DFT results

Calculations on K₂Cd₂OSe₂ [No. 12] ((010) biaxial strain, ε = -1.5%) with PBEsol (remark: without LO-TO splitting) yield a highest optical phonon frequency at Γ of 581 cm⁻¹.
With HSE06, we obtain for Y2LuAlO [P4/mmm] (remark: without LO-TO splitting) a highest optical phonon frequency at Γ of 408 cm⁻¹.
With PBEsol, we obtain for Cs₅AgO₂Te [No. 123] (remark: without LO-TO splitting) a highest optical phonon frequency at Γ of 514 cm⁻¹.
With PET-OMAD-S+D3(BJ) (machine-learned potential), we obtain for Ga₃TeSe₂ [No. 8] ((001) biaxial strain, ε = -0.5%) (remark: without LO-TO splitting) a highest optical phonon frequency at Γ of 300 cm⁻¹.
Calculations on Y₃Se₂SF₃ [No. 155] with r2SCAN (remark: without LO-TO splitting) yield a highest optical phonon frequency at Γ of 364 cm⁻¹.
With MACE-MPA-0 (machine-learned potential), we obtain for GaBiO4 [Cmmm] (remark: without LO-TO splitting) a highest optical phonon frequency at Γ of 601 cm⁻¹.
With PBEsol, we obtain for Ag₂HgSnS₂Se₂ [No. 42] ((001) biaxial strain, ε = +2.4%) (remark: without LO-TO splitting) a highest optical phonon frequency at Γ of 296 cm⁻¹.
Calculations on Ge₂Si₃C₂ [No. 160] with MACE-MPA-0 (machine-learned potential) (remark: without LO-TO splitting) yield a highest optical phonon frequency at Γ of 678 cm⁻¹.
With PET-OMat-S (machine-learned potential), we obtain for ordered Ga₀.₅Al₀.₅N [No. 123] (under 12 GPa) (remark: without LO-TO splitting) a highest optical phonon frequency at Γ of 668 cm⁻¹.
With r2SCAN, we obtain for BiInO3 [Pna21] (remark: without LO-TO splitting) a highest optical phonon frequency at Γ of 595 cm⁻¹.
With PBEsol, we obtain for CsMg₄As₃ [No. 123] (remark: without LO-TO splitting) a highest optical phonon frequency at Γ of 308 cm⁻¹.
Calculations on MgCd₃SSe₃ [No. 160] ((0001) biaxial strain, ε = +2%) with PET-OMat-S (machine-learned potential) (remark: without LO-TO splitting) yield a highest optical phonon frequency at Γ of 286 cm⁻¹.
Calculations on Ca₂LaCu [No. 99] with PBEsol (remark: without LO-TO splitting) yield a highest optical phonon frequency at Γ of 162 cm⁻¹.
Calculations on Rb₂NaAgTiSe₄ [No. 21] with r2SCAN (remark: without LO-TO splitting) yield a highest optical phonon frequency at Γ of 332 cm⁻¹.
Calculations on Ge3N2O3 [Cmcm] with PBEsol (remark: without LO-TO splitting) yield a highest optical phonon frequency at Γ of 844 cm⁻¹.
With PBEsol, we obtain for BaZnGa₂Al [No. 119] (remark: without LO-TO splitting) a highest optical phonon frequency at Γ of 253 cm⁻¹.